First-principles data

WC gives ordered Al₀.₅In₀.₅P [P4̄m2, No. 115] (remark: doubtful: it includes the strain energy of another functional's geometry) an energy of mixing from InP and AlP in the F-43m structure of 11.06 meV/atom.